{"compound": "hydroxylated α-Al2O3(0001), with 15.3 bridging OH per nm²", "system": "surface O atom (bonded to 2 Al, and to Zn of the adsorbate; level with the adsorbate-free surface's top heavy atom; one of 2 alike) beside the adsorbed product of the step O-H* + O-ZnEt* → (O)2Zn* + C2H6 (earlier: ZnEt2 binds at O-H and loses Et as C2H6), coverage 0.73 per nm²", "method": "r2SCAN+rVV10", "remark": "the product may have lower forms", "smallest bond length d(O–Al) [Å]": 1.76, "maximum O–Al bond length [Å]": 1.87, "distance from surface O to the bonded Zn atom of the adsorbate [Å]": 1.79}